First-principles data

bare Mo(110), surface Mo atom (bonded to H and 10 Mo, and to Ta of the adsorbate; 0.1 Å above the adsorbate-free surface's top heavy atom) beside intact adsorbed Ta(NMe2)5, coverage 0.89 per nm²
functional: r²SCAN ΔSCF on r²SCAN+rVV10 geometries
remark: its lab check passed, but had no case like this; partly dissociated, with a bond stretched by over 18%; at best metastable, as a reacted form is lower
Mo 3d5/2 core-level binding energy (CLBE, Fermi-level reference, aligned to one measured peak): 227.74 eV
Mo 3d5/2 CLS relative to the substrate component: -0.16 eV
ΔBE_initial(Mo 3d5/2) vs. substrate peak: -0.07 eV
Mo 3d5/2 final-state shift vs. the substrate line: -0.09 eV

bare (111) surface of cubic bixbyite In2O3, Mo atom (in ClMoO2; bonded to 2 O and Cl, and to O of the surface) of reacted MoO2Cl2 (split into ClMoO2 (on In and O) and Cl (on In)), adsorbate coverage of 0.56 per nm²
functional: PBEsol ΔSCF on r²SCAN+rVV10 geometries
remark: its lab check passed, but had no case like this; its calibration, in a metal, may not carry over; other products may be lower; less sure, as electrons probably drifted into a level that the hole pulls down; functionals disagree widely; less sure for a transition metal in a compound
molybdenum 3d5/2 ionisation energy referred to the adsorbate-free surface's vacuum level after calibration against a single measured line: 237.26 eV

α-cristobalite SiO2(101) with 4.9 single silanols per nm², Mo atom (in C8H19MoN2; bonded to H and 2 N, and to O of the surface) of the adsorbed product of the step O-Mo(NtBu)2(NMe2)* → O-MoH(NtBu)2* + MeN=CH2 (earlier: Mo(NtBu)2(NMe2)2 binds at O-H and loses NMe2 as HNMe2), coverage 0.61 per nm²
functional: PBEsol ΔSCF on r²SCAN+rVV10 geometries
remark: its lab check passed, but had no case like this; its calibration, in a metal, may not carry over; the product may have lower forms; less sure for a transition metal in a compound
molybdenum 3d5/2 ionisation energy referred to the adsorbate-free surface's vacuum level after calibration against a single measured line: 235.59 eV

monoclinic HfO2(010) between Mo(110) electrodes with 5.6 more O per nm², Mo atom (bonded to 2 O at 2.04 to 2.22 Å and 8 Mo at 2.58 to 3.25 Å; in the electrode's outer plane) in a stack
functional: LAK ΔSCF on r²SCAN geometries
remark: atoms' shifts narrowly missed their lab check; one small model of the interface
Mo 3d5/2 core-electron binding energy (CEBE) from the Fermi level, with one-line calibration to experiment: 228.34 eV
Mo 3d CLS vs. mean BE inside the electrode: 0.15 eV